Compound  Symmetry  Case  observed  Method  Remark  Result
indium oxide bromide  Pmmn, orthorhombic  +4.5% uniaxial strain along [010]  -  PET-OMat-S+D3(BJ) (machine-learned potential)  -  lowest optical phonon at the zone centre (negative if imaginary) 49.67 cm⁻¹
Pt4SiGe3  Pm  -  -  PBEsol  -  volume 15.9 Å³ per atom
3C-aluminium nitride  -  +1.5% uniaxial strain along [111]  unstrained AlN (zincblende, F-43m): band gap 5.34 eV  B3PW91  -  theoretical band gap 4.90 eV
Bi3AlO6  R3, rhombohedral  -  -  PBE  doubtful  hole mass (harmonic mean over directions) 1.826 m_e
NiPd  P-6m2, hexagonal  -  -  revTPSS  doubtful  mean Fermi velocity 2.070 10⁵ m/s
MnCl2  C2/m  +2.4% biaxial strain in the (001) plane  -  r²SCAN  -  net moment 0.00 μB per atom
CsAu3PCl  P3m1, trigonal  -  -  PBE  -  hole mass (harmonic mean over directions) 0.322 m_e; shear modulus (Hill average) 3.31 GPa; Young's modulus (Hill average) 8.98 GPa; elastic constant C11 28.98 GPa; elastic constant C12 11.91 GPa
Ge2Sc2SeTe4  Cm, monoclinic  -  -  LDA  -  energy of formation -0.76 eV per atom